DFT results

## GaAs in F4̄3m, P on As's site at the Ga core of the perfect 60° dislocation, Burgers vector 1/2⟨110⟩, line along ⟨110⟩, glide plane (111), core structure: glide set, with a 5/7 ring and a single period, one defect per 16.0 Å of line
DFT-r2SCAN results
shortest interatomic distance from P in the bulk crystal (charge state 0): 2.39 Å
Löwdin partial charge of P in the bulk for the 0 charge state: -0.07 e
relaxation volume in the bulk, charge state 0: -5.4 Å3

## BAs in F-43m, P on B's site at the B core of the 30° Shockley partial, Burgers vector 1/6⟨112⟩, line along ⟨110⟩, glide plane (111), core structure: glide set, with its core atoms paired along the line, one defect per 13.5 Å of line
DFT-r2SCAN results
shortest interatomic distance from P in the bulk crystal (charge state +2): 2.29 Å
Löwdin partial charge of P in the bulk for the +2 charge state: 0.20 e